{"compound": "1T-TiS2 monolayer, free-standing, with one top-side S point vacancy and one Cs atom", "system": "where it lands from below", "method": "r2SCAN+rVV10", "atoms-in-molecules (AIM) charge on Cs [e]": 0.90, "Cs magnetic moment (Hirshfeld) [μB]": 0.00, "net magnetic moment (spin) [μB]": 3, "nearest-neighbour Cs–S distance [Å]": 3.37}
{"compound": "diamond cubic Si", "space_group": "Fd-3m", "system": "substitutional Se atom neighboring a substitutional N atom, net spin 0 μB at charge +1 and 1 μB at charge 0", "method": "DFT-r2SCAN", "remark": "depends on the cell's size; such values missed their lab check", "relaxation energy in charge state +1, from the equilibrium geometry of charge state 0 [eV]": 0.02, "mean number of phonons emitted (Huang–Rhys factor) on relaxing in charge state +1 from the charge 0 geometry": 0.66, "effective phonon energy ħΩ in charge state +1, along the +1/0 configuration coordinate [meV]": 25, "relaxation energy in charge state 0, from the equilibrium geometry of charge state +1 [eV]": 0.02, "mean number of phonons emitted (Huang–Rhys factor) on relaxing in charge state 0 from the charge +1 geometry": 0.64, "effective phonon energy ħΩ in charge state 0, along the +1/0 configuration coordinate [meV]": 24}
{"compound": "a-Ga-Zn-O (cation ratio Ga:Zn = 1:2)", "system": "Zn atom (bonded to 4 O; 3.34 Å from the defect) at an O vacancy (charge 0; the missing O was bonded to 1 Ga and 2 Zn; nearest metals Zn at 1.6 Å, Zn at 1.6 Å, Ga at 1.6 Å, Zn at 3.3 Å and Zn at 3.4 Å)", "method": "DFT-r2SCAN", "remark": "such values missed their lab check; a learned potential made the glass", "⁶⁷Zn quadrupole coupling constant (C_Q) [MHz]": 15.3, "asymmetry parameter η of the electric field gradient tensor": 0.68}
{"compound": "CH2 on Te's site in free-standing monolayer 2H-MoTe2", "method": "rev-vdW-DF2", "remark": "such values missed their lab check", "(0/−1) level relative to the valence band maximum [eV]": 1.25, "(0/−1) level's depth below the conduction band minimum [eV]": -0.14, "CTL (0/-1) w.r.t. vacuum [eV]": -3.83}
{"compound": "Dy2O3", "space_group": "Ia-3", "system": "Dy-site Ba, on the 8a site with 6 O neighbours at a mean 2.28 Å", "method": "r2SCAN with HSE06 band edges", "remark": "this method missed its lab check", "most positive stable charge [e]": 1, "lower limit of the stable charge states [e]": -1}
{"compound": "gas-phase dissociative ionization e⁻ + Hf(OMe)4(NMe3) → Hf(OMe)4 + NMe3⁺ + 2 e⁻", "method": "B2GP-PLYP-D3(BJ)//ωB97X-D3(BJ)", "remark": "not checked against measurements", "thermodynamic threshold (T = 0 K) [eV]": 8.55}
{"compound": "amorphous SiO2 on an amorphous InGaZnO4 substrate (structural model 2)", "system": "O atom (bonded to 1 Zn at 1.90 Å, 1 Mg at 1.96 Å and 1 In at 2.07 Å; bonded to the added Mg; 2.1 Å into the amorphous InGaZnO4 from the interface) at Mg on Ga's site with added H (charge 0; 3.3 Å into the amorphous InGaZnO4 from the interface) in a stack", "method": "HSE06 ΔSCF", "remark": "atoms' shifts narrowly missed their lab check; one small model of the interface", "O 1s CLS vs. the same atom with the defect absent [eV]": -0.63}
{"compound": "short-circuited Rh(111)/Hf0.5Zr0.5O2(111)/Rh(111) capacitor with the film in the ferroelectric Pca2_1 phase", "system": "6 cation planes thick, ordered alloy, fcc Rh strained to fit the film, abrupt single-domain model, polarization counted from cubic fluorite, with 1/2 O removed for each outermost cation at its top interface, polarized toward the top interface", "method": "PBEsol on r2SCAN+rVV10 geometries", "remark": "not checked against measurements; includes any change in the interface's reconstruction", "uncorrected oxygen removal energy at the stoichiometric interface with respect to O2 at 0 K [eV per O removed]": 3.08}
{"compound": "the reactant complex of the gas-phase protolysis Nb(NH2)3F2 + NH3 → Nb(NH2)4F + HF", "system": "singlet", "method": "ωB97X-D3(BJ)", "relative entropy at 298 K and 1 bar (vs. separated reactants) [J/(mol K)]": -135.8, "q_Hirshfeld (first reactant fragment) [e]": -0.22}
{"compound": "amorphous In2O3", "system": "O atom (bonded to 3 In; 3.07 Å from the defect) at an O vacancy (charge +2; the missing O was bonded to 3 In; nearest metals In at 2.3 Å, In at 2.4 Å, In at 3.3 Å, In at 3.4 Å and In at 4.0 Å)", "method": "LAK on r2SCAN geometries", "remark": "such values missed their lab check; a learned potential made the glass; includes a lasting rearrangement of the glass", "electric quadrupole coupling constant C_Q of the O-17 nucleus [MHz]": 3.76}
{"compound": "bare Cu(110) substrate", "system": "ordered monolayer of the carboxylic acid C9H18O2 (R-COOH → RCOO* + ½ H2, R = octyl), 4.46 molecules per nm², 2 per cell", "method": "rev-vdW-DF2", "tail gauche bond count [per cell]": 0, "average number of molecule–surface bonds [per molecule]": 2, "mean molecule–substrate oxygen–copper bond distance [Å]": 1.94}
{"compound": "the reaction CHNH2* → NH2* + CH* on Al-terminated D023-ZrAl3(110)", "method": "RPBE//rev-vdW-DF2", "remark": "not checked against measurements", "reaction energy with each species adsorbed separately [eV]": -1.66}